DFT results

Sn3GeS8 (P1, triclinic); HSE06 hybrid DFT (remark: doubtful: it includes the strain energy of another functional's geometry); E_mix (ref. SnS2 and GeS2, both Pna21) -1.629 meV per atom